According to r2SCAN, HfNi4 in I4/m has a density of states within about 0.2 eV of the Fermi level of 1.069 states/eV per atom.
According to rMS-RPBEl, CsTaO3 in Pm-3m has a volume of 14.2 Å³ per atom.
At the PBEsol+D3(BJ) level, SrBaNI in P-6m2 shows a lowest optical phonon at the zone centre (negative if imaginary) of 37.54 cm⁻¹.
According to PET-OMat-S (machine-learned potential), LiScAuGa in F-43m has a bulk modulus of 89 GPa.
At the r2SCAN level, KIrTe2 in P6_3/mmc shows a density of 7.130 g/cm³, a mean distance to the nearest neighbour of 2.902 Å, a lattice constant a of 4.107 Å, a lattice constant c of 15.52 Å and a mean distance from the K site to its 6 nearest neighbours of 3.509 Å.
At the PBEsol+DMFT level, NiCu in Pm-3m shows a largest lasting moment of a d shell in the paramagnet of 0.266 μB, a largest instantaneous moment of a d shell of 0.991 μB and a mass enhancement of the quasiparticles of 2.046.
At the PET-OMat-S (machine-learned potential) level, RbAu3Si in R3m shows a volume of 24.1 Å³ per atom.
At the PBEsol level, Y2Rh6BC in Fm-3m (remark: without LO-TO splitting) shows a highest zone-center phonon frequency of 650 cm⁻¹.